Simulation summary

| crystal | case | theory | tantalum–carboxyl oxygen bond length [angstrom] | length of the bond between Ta and the ring N of the ligand [angstrom] | Ta–O(oxo) bond distance [angstrom] | shortest Ta–OH bond length [angstrom] | longest Ta–O(hydroxide) bond length [angstrom] |
|---|---|---|---|---|---|---|---|
| [TaO(C6H4NO2)(OH)3]⁻ anion in water | distorted octahedral, singlet, ligand bound by 1 carboxyl O and 1 ring N; ligand, in any protonation state: picolinate | B3LYP-D4/C-PCM with no outer waters | 2.152 | 2.455 | 1.787 | 1.988 | 1.993 |